formula, space group, method, HSE06 single-axis weight of the spin polarisation at the bottom of the conduction band [%], HSE06 spin splitting at the conduction band minimum [meV], Eg (HSE06+SOC) [eV], VBM spin splitting (HSE06) [meV], linear-in-k spin-splitting parameter of the conduction band edge from HSE06 [eV Å], overall single-axis fraction of the CBM spin texture (HSE06) [%], measured
lead carbonate, #155, HSE06 with spin-orbit coupling, 57, 97, 4.10, 12, 0.59, 56, PbCO3 (Pnma): band gap = 4.4 eV